First-principles data

[PBEsol] rock-salt SnSe (Fm-3m), -4.5% uniaxial strain along [111], other dimensions held: strain energy = 14.75 meV atom⁻¹, uniaxial stress (+ tensile, − compressive) = -3.851 GPa
[HSE06] delafossite AlCuO2 (No. 166), +1% biaxial strain in the (10-10) plane: computed band-gap energy = 3.36 eV
[r²SCAN] trigonal CaMn2P2 (No. 164) (remark: without LO-TO splitting): maximum zone-center phonon frequency (no LO-TO splitting) = 357 1/cm
[HSE06+BSE] orthorhombic CdI4Li2 (No. 65): ground-state direct-exciton binding energy = 0.430 eV, n at 589 nm including e–h interaction = 2.309
[PBEsol] tetragonal CuInZr4 (No. 123): cell volume per atom = 20.3 Å³ per atom
[r²SCAN] zinc-blende SiGe (F-43m), at 3 GPa: cell volume per atom = 20.6 Å³ per atom
[PBEsol] tetragonal Nb4Ta3 (No. 139), -2.4% biaxial strain in the (001) plane: cell volume per atom = 17.2 Å³ per atom
[HSE03] rhombohedral F6FeFr (No. 166), on the lattice of FrRuF6 (remark: without LO-TO splitting): maximum zone-center phonon frequency (no LO-TO splitting) = 681 1/cm